{"formula": "monoclinic hafnia", "sg": "P2_1/c", "case": "O_i, total magnetic moment 0 μB for q = +2 and 1 μB for q = +1", "xc": "DD-r2SCAN + one-dimensional multiphonon theory with HSE06 coupling", "remark": "a lower electronic state was found; the host also self-traps holes; such values missed their lab check badly, and real capture can be far faster", "hole capture cross-section σp at room temperature via direct multiphonon emission, defect charge q = +1 before capture [cm²]": 1.2e-18}